Simulation summary

Within r2SCAN, hexagonal ordered PdRuGe0.5Si0.5 in P-6m2, No. 187 is found to have a heat of formation of -0.15 eV atom⁻¹.

An atomically thin sheet of FePS4 was studied in LDA, where its heat of formation equals -0.53 eV atom⁻¹.

rhombohedral Pb2Zn5STe6 in R3m, No. 160 was studied in PBE+D3 (remark: doubtful: it includes the strain energy of another functional's geometry), where its heat of formation equals -0.35 eV atom⁻¹.

Within r2SCAN, antifluorite dicalcium germanide is found to have a heat of formation of -0.73 eV atom⁻¹.

Within PBEsol, monoclinic IrRu3Si4 in Pm, No. 6 is found to have a heat of formation of -0.66 eV atom⁻¹.

Within rSCAN, monoclinic CuAg2TeS3I in Cm, No. 8 (remark: doubtful: it includes the strain energy of another functional's geometry) is found to have a heat of formation of -0.18 eV atom⁻¹.

When Au2O3 (Fdd2) is measured, the formation enthalpy is -13 kJ/mol, or -0.0269 eV/atom. orthorhombic gold sesquioxide (Au2O3) in Fdd2, No. 43 was studied in LAK (remark: doubtful: it includes the strain energy of another functional's geometry), where its heat of formation equals -0.26 eV atom⁻¹.

Within PBEsol+SOC, tetragonal LaTi2S4I in P4/mmm, No. 123 (remark: doubtful: it includes the strain energy of another functional's geometry) is found to have a heat of formation of -1.43 eV atom⁻¹.

orthorhombic Ta2Nb3C2N3 in Amm2, No. 38 was studied in r2SCAN, where its heat of formation equals -0.96 eV atom⁻¹.

La3Si7 in Cmmm was studied in PBE+D3(BJ) (remark: doubtful: it includes the strain energy of another functional's geometry), where its heat of formation equals -0.37 eV atom⁻¹.

Within PET-OMat-S (machine-learned potential), tetragonal RhNiAl2 in P4/mmm, No. 123 is found to have a heat of formation of -0.85 eV atom⁻¹.

hexagonal Ta2RuN3 in P-62m, No. 189 was studied in r2SCAN, where its heat of formation equals -0.88 eV atom⁻¹.

Within PBEsol, cubic Mn3Ga in Pm-3m, No. 221 is found to have a heat of formation of 0.04 eV atom⁻¹.

Within PBE, cubic PbCaZrSnO6 in F-43m, No. 216 is found to have a heat of formation of -2.31 eV atom⁻¹.

Within LAK, orthorhombic Pb2ZrSnO6 in Amm2, No. 38 (remark: doubtful: it includes the strain energy of another functional's geometry) is found to have a heat of formation of -2.31 eV atom⁻¹.

Within LDA, monoclinic YScInN3 in Cm, No. 8 (remark: doubtful: it includes the strain energy of another functional's geometry) is found to have a heat of formation of -1.47 eV atom⁻¹.

Within LDA, Ba2BiTaO6 in Fm-3m is found to have a heat of formation of -2.87 eV atom⁻¹.

Within PBE+U, tetragonal NaSbMn2O6 in P4mm, No. 99 is found to have a heat of formation of -1.72 eV atom⁻¹.

Within SevenNet-0 (machine-learned potential), tetragonal LaScGa2O6 in P4/mmm, No. 123 is found to have a heat of formation of -2.35 eV atom⁻¹.

Within PBE, tetragonal Ir2Pd2AlAs in P4mm, No. 99 is found to have a heat of formation of -0.34 eV atom⁻¹.

Within SevenNet-l3i5 (machine-learned potential), monoclinic TiTaNb3Ru5 in Pm, No. 6 is found to have a heat of formation of -0.35 eV atom⁻¹.

Hf2ZrTiO8 in P-4m2 was studied in r2SCAN (remark: doubtful: it includes the strain energy of another functional's geometry), where its heat of formation equals -3.66 eV atom⁻¹.

Ge4SSe3 in Pmm2 was studied in rev-vdW-DF2, where its heat of formation equals -0.25 eV atom⁻¹.

ZnSnCSe in I212121 was studied in PBE, where its heat of formation equals 0.26 eV atom⁻¹.